Calculated properties

Q: What does r2SCAN give for TlCu2NbS4 in Ama2?
A: The CBM effective mass is 1.40 m_e.